tetragonal Ga2GeSe (P-4m2, tetragonal) was studied in r2SCAN+rVV10, where its mass per unit volume equals 5.15 g/cc, its decomposition energy (negative if stable) equals 17 meV per atom and its cohesive energy Ec equals 3.53 eV atom⁻¹.

Within r2SCAN, trigonal SrCd2As2 (P-3m1, trigonal) is found to have a mass per unit volume of 5.94 g/cc, a decomposition energy (negative if stable) of -92 meV per atom and a cohesive energy Ec of 2.72 eV atom⁻¹.

L12 TaRh3 was studied in r2SCAN, where its mass per unit volume equals 14.10 g/cc, its cohesive energy Ec equals 6.69 eV atom⁻¹ and its density of states at the Fermi level equals 0.466 per eV per atom.

Within r2SCAN, tetragonal PdCu2Zn5 (I4/mmm, tetragonal) is found to have a mass per unit volume of 8.84 g/cc, a decomposition energy (negative if stable) of 15 meV per atom, a cohesive energy Ec of 2.64 eV atom⁻¹ and a density of states at the Fermi level of 0.26 per eV per atom.

Y2Te3 (Fddd) was studied in r2SCAN, where its mass per unit volume equals 5.26 g/cc, its decomposition energy (negative if stable) equals -97 meV per atom and its cohesive energy Ec equals 4.71 eV atom⁻¹.

YP5 (P21/m) was studied in r2SCAN, where its mass per unit volume equals 3.30 g/cc and its cohesive energy Ec equals 4.16 eV atom⁻¹.

rhombohedral SrNi4O8 (R-3m, rhombohedral) was studied in r2SCAN+U, where its mass per unit volume equals 4.50 g/cc and its decomposition energy (negative if stable) equals 38 meV per atom.

Within r2SCAN, hexagonal Mg15Al (P-6m2, hexagonal) is found to have a mass per unit volume of 1.84 g/cc, a decomposition energy (negative if stable) of 11 meV per atom, a cohesive energy Ec of 1.82 eV atom⁻¹ and a density of states at the Fermi level of 0.37 per eV per atom.

monoclinic Au3SbSe2S2 (C2, monoclinic) was studied in r2SCAN+rVV10, where its mass per unit volume equals 7.89 g/cc, its decomposition energy (negative if stable) equals 179 meV per atom and its cohesive energy Ec equals 3.17 eV atom⁻¹.

In experiments on Sr3Ga3N5 (P-1), the density is 5.322 g/cm³ (triclinic, X-ray density). triclinic Sr3Ga3N5 (P-1, triclinic) was studied in r2SCAN, where its mass per unit volume equals 5.33 g/cc, its decomposition energy (negative if stable) equals -2 meV per atom and its cohesive energy Ec equals 4.19 eV atom⁻¹.

GeTe2 (I-42d) was studied in r2SCAN+rVV10, where its mass per unit volume equals 5.36 g/cc, its decomposition energy (negative if stable) equals 25 meV per atom and its cohesive energy Ec equals 3.04 eV atom⁻¹.

Within r2SCAN, MgRu2O6 (P-31m) is found to have a mass per unit volume of 5.44 g/cc, a decomposition energy (negative if stable) of 50 meV per atom and a cohesive energy Ec of 4.96 eV atom⁻¹.

monoclinic Nb4Pt (C2/m, monoclinic) was studied in r2SCAN, where its mass per unit volume equals 10.92 g/cc, its decomposition energy (negative if stable) equals 127 meV per atom, its cohesive energy Ec equals 6.52 eV atom⁻¹ and its density of states at the Fermi level equals 0.76 per eV per atom.

SrAu2SiSe4 (C2221) was studied in r2SCAN+rVV10, where its mass per unit volume equals 6.80 g/cc and its cohesive energy Ec equals 3.94 eV atom⁻¹.

Sc2Mg2Cu (I4/mmm) was studied in r2SCAN, where its mass per unit volume equals 3.24 g/cc, its decomposition energy (negative if stable) equals -2 meV per atom, its cohesive energy Ec equals 3.21 eV atom⁻¹ and its density of states at the Fermi level equals 0.51 per eV per atom.

In the lab, TiO(SO4) (orthorhombic, Pmn21) shows a density of 2.96 g/cm³. orthorhombic TiO(SO4) (Pnma, orthorhombic) was studied in r2SCAN, where its mass per unit volume equals 2.77 g/cc, its decomposition energy (negative if stable) equals 7 meV per atom and its cohesive energy Ec equals 5.31 eV atom⁻¹.

tetragonal YMn4Al8 (I4/mmm, tetragonal) was studied in r2SCAN, where its mass per unit volume equals 4.33 g/cc, its decomposition energy (negative if stable) equals -9 meV per atom, its cohesive energy Ec equals 3.89 eV atom⁻¹ and its density of states at the Fermi level equals 0.30 per eV per atom.

monoclinic Na3In2Sb3 (P21/m, monoclinic) (NSP calculation) was studied in r2SCAN+rVV10, where its mass per unit volume equals 4.62 g/cc and its cohesive energy Ec equals 2.52 eV atom⁻¹.

Within r2SCAN, tetragonal KLiTe (P4/nmm, tetragonal) is found to have a mass per unit volume of 3.19 g/cc, a decomposition energy (negative if stable) of -57 meV per atom and a cohesive energy Ec of 2.83 eV atom⁻¹.

InTaS2 (P-6m2) was studied in r2SCAN, where its mass per unit volume equals 7.14 g/cc, its decomposition energy (negative if stable) equals -36 meV per atom, its cohesive energy Ec equals 5.07 eV atom⁻¹ and its density of states at the Fermi level equals 0.34 per eV per atom.

tetragonal HfIr2 (I41/amd, tetragonal) was studied in PBEsol, where its mass per unit volume equals 19.83 g/cc, its decomposition energy (negative if stable) equals -15 meV per atom and its density of states at the Fermi level equals 0.60 per eV per atom.

Within r2SCAN, monoclinic Li5SnP3 (C2/c, monoclinic) is found to have a mass per unit volume of 2.56 g/cc, a decomposition energy (negative if stable) of 42 meV per atom and a cohesive energy Ec of 2.99 eV atom⁻¹.

hexagonal HoGaGe (P63/mmc, hexagonal) was studied in r2SCAN, where its mass per unit volume equals 8.48 g/cc, its decomposition energy (negative if stable) equals 63 meV per atom and its density of states at the Fermi level equals 0.26 per eV per atom.

Within r2SCAN, tetragonal Cu8Ga (I4/mmm, tetragonal) is found to have a mass per unit volume of 9.08 g/cc, a decomposition energy (negative if stable) of 5 meV per atom, a cohesive energy Ec of 3.82 eV atom⁻¹ and a density of states at the Fermi level of 0.30 per eV per atom.

Experimentally, Cu3SbS4 (I-42m) has a density of 4.69 g/cm³ (famatinite, 299 K, X-ray cell volume). famatinite Cu3SbS4 was studied in r2SCAN+rVV10, where its mass per unit volume equals 4.78 g/cc, its cohesive energy Ec equals 3.75 eV atom⁻¹ and its density of states at the Fermi level equals 0.125 per eV per atom.

Within r2SCAN+U, monoclinic Gd2W4O15 (P21/c, monoclinic) is found to have a mass per unit volume of 6.24 g/cc and a decomposition energy (negative if stable) of 28 meV per atom.

Cr17Cu18Al18 (P4mm) (no spin) was studied in r2SCAN, where its mass per unit volume equals 6.32 g/cc, its cohesive energy Ec equals 3.73 eV atom⁻¹ and its density of states at the Fermi level equals 0.381 per eV per atom.

Within r2SCAN, orthorhombic ErMnSi (Pnma, orthorhombic) is found to have a mass per unit volume of 7.49 g/cc, a decomposition energy (negative if stable) of -8 meV per atom and a density of states at the Fermi level of 0.76 per eV per atom.

Co8Ni8Si32Cl (P4/mmm) (no spin) was studied in r2SCAN, where its mass per unit volume equals 4.98 g/cc, its cohesive energy Ec equals 4.87 eV atom⁻¹ and its density of states at the Fermi level equals 0.204 per eV per atom.

Within r2SCAN, tetragonal LaVO4 (I41/amd, tetragonal) is found to have a mass per unit volume of 4.62 g/cc, a decomposition energy (negative if stable) of -172 meV per atom and a cohesive energy Ec of 6.61 eV atom⁻¹.

Within PBEsol, Zr3GeO8 (I-42m) is found to have a mass per unit volume of 6.04 g/cc and a decomposition energy (negative if stable) of 2 meV per atom.

monoclinic InTeS (P21/c, monoclinic) was studied in r2SCAN+rVV10, where its mass per unit volume equals 5.50 g/cc, its decomposition energy (negative if stable) equals 58 meV per atom and its cohesive energy Ec equals 3.24 eV atom⁻¹.